Computed values

formula, space group, case, functional, result
Ga₂NP, #156, same cell size and shape as Ga₂NAs, PBE, electronic DOS in a window of about ±0.2 eV centered on the Fermi energy 0.101 states/eV per atom
AcH₂ (actinium dihydride), #225, -0.75% strain applied along the [111] axis, r2SCAN, electronic DOS in a window of about ±0.2 eV centered on the Fermi energy 0.287 states/eV per atom; mean Fermi velocity ⟨v_F⟩ 5.978 10⁵ m/s; strain energy 0.348 meV per atom; longitudinal stress in uniaxial tension (+) or compression (−) -0.856 GPa
VReS4, P-6m2, +3% biaxial strain in the (0001) plane, r2SCAN, electronic DOS in a window of about ±0.2 eV centered on the Fermi energy 0.869 states/eV per atom
A15 Nb₃Pt, #223, pressure: 2 GPa, LAK, electronic DOS in a window of about ±0.2 eV centered on the Fermi energy 1.203 states/eV per atom
LiHgB₂C₂, #164, -, PBE+D3, electronic DOS in a window of about ±0.2 eV centered on the Fermi energy 0.231 states/eV per atom
YPdGe, #216, -, PBEsol, electronic DOS in a window of about ±0.2 eV centered on the Fermi energy 1.137 states/eV per atom; mean Fermi velocity ⟨v_F⟩ 2.589 10⁵ m/s
TiTaO₄, #65, same cell size and shape as TiVO₄, RPBE, electronic DOS in a window of about ±0.2 eV centered on the Fermi energy 0.576 states/eV per atom
TlSe (thallium monoselenide), #194, initial structure: wurtzite, LDA, electronic DOS in a window of about ±0.2 eV centered on the Fermi energy 0.453 states/eV per atom; mean Fermi velocity ⟨v_F⟩ 5.898 10⁵ m/s; energy per atom referenced to the I4/mcm structure 72.95 meV per atom